DFT results

DFT-r2SCAN run on N_O-H complex near the a-Al2O3/a-InGaZn4O7 interface, 6.4 Å into the amorphous InGaZn4O7 from interface 1 (remark: one site in one model; a metastable level in HSE06; the glass itself may hold the carrier; includes a wider rearrangement of the stack; its depth differs with its charge; the same calculation in HSE06 missed its lab check) finished: (+3/+2) charge transition level above the a-InGaZn4O7 VBM = 0.47 eV